First-principles data

Calculations on Rb$_{2}$MgHF$_{3}$ (Immm) with r2SCAN yield an effective mass of electrons of 0.75 m_0.

Calculations on lanthanum pyrosilicate (La$_{2}$Si$_{2}$O$_{7}$) (C2/m) with r2SCAN yield an effective mass of electrons of 0.68 m_0.

Calculations on a two-dimensional (2D) nanosheet of ordered Hf$_{0.5}$Zr$_{0.25}$Ti$_{0.25}$Se$_{2}$ (C2/m) (2-layer-thick film) with rVV10 yield an effective mass of electrons of 0.39 m_0.

Calculations on ZrSnS$_{4}$ (Imma) with r2SCAN yield an effective mass of electrons of 0.27 m_0.

With mBJ, we obtain for ordered Hg$_{0.2}$Zn$_{0.8}$S$_{0.2}$Te$_{0.5}$Se$_{0.3}$ (C2) an effective mass of electrons of 0.17 m_0.

Calculations on a two-dimensional (2D) nanosheet of LaH$_{2}$I (P$\bar{3}$m1) (2-layer-thick film) with MS-PBEl yield an effective mass of electrons of 1.22 m_0.

Calculations on CuAlSeS (Cc) with r2SCAN yield an effective mass of electrons of 0.20 m_0.

Calculations on ordered Ga$_{0.5}$Al$_{0.5}$Sb (Pmn2$_{1}$) with LAK yield an effective mass of electrons of 0.17 m_0.

Calculations on BiSb$_{3}$Se$_{4}$Cl$_{4}$ (Cm) with rVV10 yield an effective mass of electrons of 0.29 m_0.

Calculations on ZrP2O6F2 (P-3m1) with r²SCAN+D3(BJ)-ATM (remark: doubtful) yield an effective mass of electrons of 1.14 m_0.

With r2SCAN, we obtain for Sr$_{2}$Pb$_{2}$Sb$_{2}$O (I4mm) an effective mass of electrons of 0.13 m_0.

With TASK, we obtain for GaS (C2/m) an effective mass of electrons of 0.84 m_0.